Task: estimate the rev-vdW-DF2 result for the reaction Ti(CH3NCH2)(N(CH3)2)2(Cp)* → Ti(N(CH3)2)2(Cp)* + CH3NCH2* on Si/Ti-terminated C54-TiSi2(131) (axes a < b < c) (remark: the barrier may be too low, as DFT didn't follow the whole path; an earlier saddle may be higher).
Answer: transition-state Ti–N bond length for the bond being broken 3.62 Å, absolute value of the transition-state imaginary frequency, frozen slab 54 cm-1, net Bader charge on the adsorbate in the activated complex -1.27 e and change in forward activation energy on including zero-point energy -0.02 eV